ωB97M-V/SMD//B3LYP-D4 gives intermediate 1 in the scission of the Mo-O bond of MoO3 (cluster model MoO2(OH)-OMoO2OH) by HCl in an aqueous medium (3 further explicit waters, etchant at 1 mol/L, its parts already together, a path on which the metal first binds the new group; at this point: with the bond whole and a new group other than water on the metal) a Wiberg bond order (WBO) of the molybdenum–oxygen bond to the leaving group of 0.62, an IAO net charge q(Mo) of the central atom of 1.77 e, a charge of the departing O atom in the intrinsic atomic orbital basis of -0.78 e and a new-bond Mo–Cl Wiberg index of 0.61.

ωB97M-V/SMD//B3LYP-D4 predicts that the third intermediate in the aqueous cleavage of the Mo-O bond of MoO2(OH)-OMoO2OH (a cluster model of MoO3) by two HF (3 further explicit waters, etchant at 1 mol/L, its parts already together, a path on which the metal first binds the new group; at this point: with the bond whole and a new group other than water on the metal) has a Wiberg bond order (WBO) of the molybdenum–oxygen bond to the leaving group of 0.16, an IAO net charge q(Mo) of the central atom of 1.97 e and a charge of the departing O atom in the intrinsic atomic orbital basis of -0.80 e.

ωB97M-V/SMD//B3LYP-D4 predicts that the reaction intermediate for Mo–O bond cleavage by F⁻ in MoO2(OH)-OMoO2OH (MoO3 cluster model) in aqueous solution (3 further explicit waters, etchant at 1 mol/L, a path on which the metal first binds the new group; at this point: with the bond whole and a new group other than water on the metal) has a Wiberg bond order (WBO) of the molybdenum–oxygen bond to the leaving group of 0.75, an IAO net charge q(Mo) of the central atom of 1.97 e, a charge of the departing O atom in the intrinsic atomic orbital basis of -0.85 e and a new-bond Mo–F Wiberg index of 0.58.